First-principles data

compound; case; theory; q_Bader of the reacting Cu atom at the transition state [e]; q_Bader of the reacting C atom at the transition state [e]; q_Bader of the reacting S atom at the transition state [e]
Cu (111), bare; "reaction C4H9S* → C4H9* + S* at a full inhibitor layer of butanethiol (bound by BuSH → C4H9S* + ½ H2; 6.1 per nm²), surface cell area 1.48 nm²"; r2SCAN+rVV10; 0.31; -0.16; -0.59